[GGA-PBEsol] In5Al2As5P2 (R3m): formation energy = -0.25 eV per atom
[r2SCAN meta-GGA] NbH (Cccm): formation energy = -0.28 eV per atom
[GGA-PBEsol] AcBr2I (Cmcm): formation energy = -2.11 eV per atom
[HSE06 hybrid DFT] Pb3Ge2S3Se2 (R3m): formation energy = -0.38 eV per atom
[PET-OMat-S (machine-learned potential)] MoCo5 (P-62m): formation energy = 0.03 eV per atom
[HSE06 hybrid DFT] AuGeAs2 (C2/m): formation energy = 0.07 eV per atom
[r²SCAN+rVV10] Ba3PtAu2Sb3 (R32) (remark: doubtful: it includes the strain energy of another functional's geometry): formation energy = -1.07 eV per atom
[HSE06 hybrid DFT] CaScGe2 (Amm2) (remark: doubtful: it includes the strain energy of another functional's geometry): formation energy = -0.68 eV per atom
[r2SCAN meta-GGA] Y2ZnAl6 (C2/m): formation energy = -0.42 eV per atom
[RPA@r²SCAN] lithium hexafluoroarsenate(V) (LiAsF6) (C2/m): formation energy = -2.56 eV per atom
[vdW-DF-cx] As2Te2Se (Immm): formation energy = 0.02 eV per atom
[PET-OMat-S (machine-learned potential)] BaHfAs2 (R-3m): formation energy = -1.03 eV per atom
[r2SCAN meta-GGA] CdGa4Bi4Se (R3m): formation energy = -0.16 eV per atom
[PBEsol+D3(BJ)] La2Ag2ZnHgGa4 (C222) (remark: doubtful: it includes the strain energy of another functional's geometry): formation energy = -0.49 eV per atom
[AM05] AgInSn (P6_3mc): formation energy = 0.03 eV per atom
[GGA-PBEsol] NiAs-type beryllium telluride (P6_3/mmc): formation energy = 0.07 eV per atom
[PET-OMat-S (machine-learned potential)] Al6NP2As3 (P3m1): formation energy = -0.48 eV per atom
[DFT-LDA] ZnSc2GeN4 (Pm): formation energy = -1.21 eV per atom
[HSE06 hybrid DFT] MoPt3Zn2 (P4/mmm): formation energy = -0.57 eV per atom
[r²SCAN+SOC] TiAuSi2 (P4/mmm): formation energy = -0.20 eV per atom
[WC] Cu2GaBSe4 (I-4): formation energy = -0.29 eV per atom
[r2SCAN meta-GGA] CaYS2 (P4/mmm): formation energy = -2.38 eV per atom
[GGA-PBEsol] A15 V3Sn: formation energy = -0.11 eV per atom [observed: formation enthalpy = -66.9 kJ/mol, or -0.173 eV/atom (cubic, 298 K)]
[PET-OMat-S (machine-learned potential)] Sc2Cu3RhSi4 (C222): formation energy = -0.62 eV per atom
[MACE-MPA-0 (machine-learned potential)] Ta2Tl (I4/mmm): formation energy = 0.38 eV per atom
[r²SCAN+D3(BJ)] Ga2AlAs3 (P31m) (remark: doubtful: it includes the strain energy of another functional's geometry): formation energy = -0.48 eV per atom
[r²SCAN+rVV10] Mg3Pd3Zn2 (Immm): formation energy = -0.56 eV per atom
[rSCAN] Cs4AuBr3 (Cmmm) (remark: doubtful: it includes the strain energy of another functional's geometry): formation energy = -1.62 eV per atom
[r2SCAN meta-GGA] barium hafnium sulfide (BaHfS3) (Cmmm): formation energy = -2.11 eV per atom
[GGA-PBEsol] Ti2TaGe (Fm-3m): formation energy = -0.31 eV per atom
[GGA-PBEsol] Zr3Au2Ga (P4/mmm): formation energy = -0.58 eV per atom
[MACE-MPA-0 (machine-learned potential)] CdZn4O5 (C2/m): formation energy = -1.35 eV per atom